Simulation summary

## Hf5Ir3 in P6_3/mcm
r2SCAN results
nearest neighbours (Hf–Hf): 2.75 Å
nearest neighbours (Hf–Ir): 2.77 Å

## C2H4N4O in P2_1/c
r²SCAN+rVV10 results
calculated band gap: 4.25 eV

## Sc5RhAu4 in P4/mmm
r2SCAN results
plasma frequency: 5.32 eV
rms Fermi velocity: 5.84 ×10⁵ m/s
resistivity times mean free path: 10.5 ×10⁻¹⁶ Ω m²
lowest plasma frequency: 4.68 eV
highest plasma frequency: 5.62 eV
resistivity times mean free path along best axis: 9.53 ×10⁻¹⁶ Ω m²

## LiPbInCl6 in P-31c
r²SCAN+rVV10 results
energy of formation: -1.59 eV per atom

## Ca4Au3As in I4/mmm
r2SCAN results
absorption of a small sphere in water (400 to 700 nm): 26 μm²/μm³
absorption of a small sphere in water (700 to 1350 nm): 8.4 μm²/μm³

## SrCoPuO6 in P-31c
r²SCAN+U results
hole mass (in the ab plane): 2.9 m_e
hole mass (along c): 2.4 m_e

## EuInGe2O7 in C2
r2SCAN results
electron mass (at 22° from [101]): 11 m_e
electron mass (along b): 17 m_e
electron mass (at 2° from [10−1]): 33 m_e

## Fe2CuGe2 in Pmma
r2SCAN results
unscreened plasma energy of free electrons: 2.22 eV
least unscreened plasma energy over polarisations: 2.06 eV
lowest plasmon: 18.36 eV
sunlight absorbed by an opaque piece: 47 %
daylight through a 10 nm film: 17 %
width of hyperbolic range: 0.00 eV